Calculated properties

[MACE-MPA-0 (machine-learned potential)] Zr₃Fe₄Sb₂ (space group P6̄2m), under uniaxial strain of +1.5% in the [112̄0] direction: energy relative to the unstrained cell = 1.409 meV/atom, uniaxial stress, positive in tension = 1.689 GPa
[r²SCAN+rVV10] PZT 50/50 (space group P4mm), -2.4% (001) biaxial strain: energy relative to the unstrained cell = 8.090 meV/atom, mean in-plane stress, positive in tension = -3.643 GPa
[GFN1-xTB (tight binding)] GeSi₂N₄ (space group P2₁/m), under uniaxial strain of +1.6% in the [010] direction: energy relative to the unstrained cell = 2.718 meV/atom, uniaxial stress, positive in tension = 4.642 GPa
[PBE+D3] SnSiO₄ (space group Cmmm), +2% (001) biaxial strain: energy relative to the unstrained cell = 8.994 meV/atom, mean in-plane stress, positive in tension = 6.800 GPa
[rigid-ion Morse (force field)] BST50 (space group Fm3̄m), -0.75% (111) biaxial strain: energy relative to the unstrained cell = 1.689 meV/atom, mean in-plane stress, positive in tension = -2.934 GPa
[DFT-PBEsol] NdTaO4 (space group P2/c), +2% biaxial strain in the (010) plane, other dimensions held (remark: doubtful): energy relative to the unstrained cell = 11.98 meV/atom
[DFT (LDA)] Hg2SeTe (space group P3m1), +1.2% uniaxial strain along [11-20]: energy relative to the unstrained cell = 0.487 meV/atom, uniaxial stress, positive in tension = 0.441 GPa
[DFT (LDA)] Y₂ScAlN₄ (space group R3̄m), +0.5% (101̄0) biaxial strain: energy relative to the unstrained cell = 0.714 meV/atom, mean in-plane stress, positive in tension = 1.941 GPa
[EAM (force field)] TiTaWMo (space group Cmm2), +1.6% biaxial strain parallel to (010), zero out-of-plane strain: energy relative to the unstrained cell = 11.87 meV/atom, mean in-plane stress, positive in tension = 6.869 GPa
[DFT-PBEsol] CdInAlO4 (space group R3m), -1.5% uniaxial strain along [0001], other dimensions held: energy relative to the unstrained cell = 2.547 meV/atom, uniaxial stress, positive in tension = -4.494 GPa
[PBE+D3] MgZnO₂ (space group R3̄m), under uniaxial strain of -1.2% in the [0001] direction: energy relative to the unstrained cell = 1.081 meV/atom, uniaxial stress, positive in tension = -2.963 GPa
[SevenNet-l3i5 (machine-learned potential)] 2H-gallium phosphide, shear strain of +1.8% between the [0001] and [112̄0] directions: energy relative to the unstrained cell = 0.692 meV/atom, shear stress = 0.589 GPa
[DFT-PBEsol] HgZnSnS₄ (space group I4̄), -4.5% [110] uniaxial strain, lateral dimensions fixed: energy relative to the unstrained cell = 9.619 meV/atom, uniaxial stress, positive in tension = -2.868 GPa
[DFT (LDA)] LiCuBr2, sheet, +1% uniaxial strain in its plane, at right angles to a shortest lattice vector, other dimensions held: energy relative to the unstrained cell = 0.032 meV/atom, uniaxial stress, positive in tension = 0.173 N/m
[PET-OMat-S (machine-learned potential)] PbSiGe₂ (space group P4̄m2), under uniaxial strain of -1.2% in the [100] direction: energy relative to the unstrained cell = 0.814 meV/atom, uniaxial stress, positive in tension = -0.743 GPa
[DFT-r2SCAN] ZrMoC₂ (space group P4/mmm), -0.75% (001) biaxial strain (remark: doubtful): energy relative to the unstrained cell = 2.927 meV/atom
[PET-MAD-S 1.6 (machine-learned potential)] TaTi₄C₅ (space group R3̄m), +3% [0001] uniaxial strain, lateral dimensions fixed: energy relative to the unstrained cell = 12.70 meV/atom, uniaxial stress, positive in tension = 13.02 GPa
[PET-OMat-S (machine-learned potential)] Ta₄OsFe₂Ir (space group R3̄m), under uniaxial strain of -1.2% in the [0001] direction: energy relative to the unstrained cell = 1.634 meV/atom, uniaxial stress, positive in tension = -2.786 GPa
[vdW-DF2] O3-NaCoO2 (space group R-3m), +1.6% uniaxial strain along [1-100]: energy relative to the unstrained cell = 2.056 meV/atom, uniaxial stress, positive in tension = 4.006 GPa
[DFT-PBE] hexagonal tungsten trioxide (space group P6/mmm), shear strain of +1.5% between the [112̄0] and [11̄00] directions: energy relative to the unstrained cell = 1.535 meV/atom, shear stress = 2.136 GPa
[DFT-PBEsol] LiAgP₂S₆ (space group C2), -1.5% (010) biaxial strain: energy relative to the unstrained cell = 1.482 meV/atom, mean in-plane stress, positive in tension = -0.692 GPa
[DFT-PBE] hexagonal BaTiO3 (space group P63/mmc), +4.5% shear strain between [0001] and [1-100]: energy relative to the unstrained cell = 4.881 meV/atom, shear stress = 2.617 GPa
[RPBE] Cs2HfI6 (space group Fm-3m), +1% biaxial strain in the (110) plane: energy relative to the unstrained cell = 0.208 meV/atom, mean in-plane stress, positive in tension = 0.070 GPa
[PET-OMat-S (machine-learned potential)] Ti3V3C2N4 (space group C2/m), +2.4% biaxial strain in the (001) plane: energy relative to the unstrained cell = 16.60 meV/atom, mean in-plane stress, positive in tension = 11.20 GPa
[DFT (LDA)] Cu2InAlTe4 (space group I-4), +2.4% uniaxial strain along [110], other dimensions held (remark: doubtful: it includes the strain energy of another functional's geometry): energy relative to the unstrained cell = 10.73 meV/atom
[PET-OMat-S (machine-learned potential)] FeCoO2 (space group P4/mmm), -0.75% biaxial strain in the (001) plane (remark: not the ground state): energy relative to the unstrained cell = 0.535 meV/atom, mean in-plane stress, positive in tension = -1.141 GPa
[PET-OMat-S (machine-learned potential)] HZO (space group Pc), -1% (010) biaxial strain: energy relative to the unstrained cell = 3.036 meV/atom, mean in-plane stress, positive in tension = -4.225 GPa
[SevenNet-0 (machine-learned potential)] Sn₃SiGe₅C₉ (space group P31m), +1% (0001) biaxial strain: energy relative to the unstrained cell = 3.042 meV/atom, mean in-plane stress, positive in tension = 3.564 GPa
[MACE-MPA-0 (machine-learned potential)] Li₂NbBiO₆ (space group R3), +2.4% (0001) biaxial strain: energy relative to the unstrained cell = 9.528 meV/atom, mean in-plane stress, positive in tension = 4.937 GPa
[MACE-MPA-0 (machine-learned potential)] HfWO₄ (space group Pc), -0.5% (001) biaxial strain: energy relative to the unstrained cell = 0.571 meV/atom, mean in-plane stress, positive in tension = -1.488 GPa
[Tersoff (force field)] SiGe9 (space group Imm2), -1.5% biaxial strain in the (100) plane, other dimensions held: energy relative to the unstrained cell = 6.397 meV/atom, mean in-plane stress, positive in tension = -3.166 GPa
[EAM (force field)] Pt₂NiCu₉ (space group P4/mmm), shear strain of +1.2% between the [001] and [100] directions: energy relative to the unstrained cell = 0.462 meV/atom, shear stress = 1.056 GPa